At the r2SCAN+U+rVV10 level, rhombohedral Mn₂O₆TeZn (space group R3) shows a formation energy of -1.7 eV/atom. According to r2SCAN+U+rVV10, Co2HfSnO6 (space group R3) has a formation energy of -2.2 eV/atom. According to r2SCAN+rVV10, low clinoferrosilite (FeO₃Si) has a formation energy of -2.4 eV/atom. As measured, FeO3Si (P21/c) has a formation enthalpy of -1195.1 kJ/mol (clinoferrosilite, 298.15 K). At the r2SCAN level, ScMn2Ir3Si3 (space group Pnma) shows a formation energy of -0.9 eV/atom. According to r2SCAN+rVV10, CsIn4Bi3 (space group P-3m1) has a formation energy of -0.1 eV/atom. According to r2SCAN+U, tetragonal Ba₁₂Fe₁₄O₃₃ (space group I4̄) has a formation energy of -2.3 eV/atom. According to r2SCAN+rVV10, rhombohedral BiGeTe₃ (space group R3m) has a formation energy of -0.1 eV/atom. At the PBEsol level, tetragonal Fe₂Ge₂Y (space group I4/mmm) shows a formation energy of -0.5 eV/atom. According to r2SCAN, monoclinic CoF₄Li (space group P2₁/c) has a formation energy of -2.5 eV/atom. At the r2SCAN level, Lu3CuO5 (space group P21/c) shows a formation energy of -3.2 eV/atom. At the r2SCAN level, hexagonal AlN₅Si₃ (space group P6₃) shows a formation energy of -1.2 eV/atom. At the r2SCAN level, NbCrPt5 (space group Pm) shows a formation energy of -0.5 eV/atom. According to r2SCAN, TaNb2O5 (space group P-1) has a formation energy of -2.7 eV/atom. At the r2SCAN+rVV10 level, YNiGaS4 (space group Pnma) shows a formation energy of -1.3 eV/atom. At the r2SCAN level, orthorhombic NiSiTi shows a formation energy of -0.9 eV/atom. At the r2SCAN+rVV10 level, rhombohedral S₁₉Sn₉ (space group R3m) (without spin polarization) shows a formation energy of -0.4 eV/atom. At the r2SCAN level, orthorhombic N₃Si₂Y (space group Pnma) shows a formation energy of -1.4 eV/atom. According to r2SCAN+U, triclinic O₆RuV₂ (space group P1̄) has a formation energy of -1.9 eV/atom. According to r2SCAN, tetragonal ordered Hg₀.₅Zn₀.₅F₂ (space group I4₁/a) has a formation energy of -2.1 eV/atom. At the r2SCAN level, tetragonal O₄Sn₂Zr (space group I4/mmm) shows a formation energy of -2.3 eV/atom. According to r2SCAN, monoclinic BaGa₂GeTe₅ (space group Pc) has a formation energy of -0.6 eV/atom. At the r2SCAN+U level, orthorhombic F₅GaNi (space group C222₁) shows a formation energy of -2.6 eV/atom. According to r2SCAN+rVV10, Cu2Mo2S5 (space group P-1) has a formation energy of -0.7 eV/atom. At the r2SCAN level, Y3WN5 (space group P63mc) (no spin) shows a formation energy of -1.5 eV/atom.